{"compound": "unsupported (0001) film of hexagonal (P-3m1) La2O3, 4 cation layers thick", "system": "indexed on a 3.9 × 3.9 × 6.1 Å cell, 2×2 cell, with 3 HCl taken up on each face per 53 Å² cell", "method": "r2SCAN+rVV10", "remark": "not checked against measurements; the film left that phase as it relaxed, and what it became depends on the search; the phase may yet survive in DFT; sensitive to the arrangement of H", "average metal–chlorine bond distance for Cl bonded to 3 cations on the side with the higher vacuum level [Å]": 2.96, "mean QTAIM charge of Cl coordinated by 3 cations at the surface with the higher vacuum level [e]": -0.75, "average metal–oxygen bond distance for O bonded to 4 cations on the side with the higher vacuum level [Å]": 2.46, "mean QTAIM charge of O coordinated by 4 cations at the surface with the higher vacuum level [e]": -1.35, "average bond length d of OH with 3 cation neighbors on the higher-vacuum-level side [Å]": 2.57, "average partial charge (Bader) on OH attached to 3 cations on the face where the vacuum level is higher [e]": -0.75}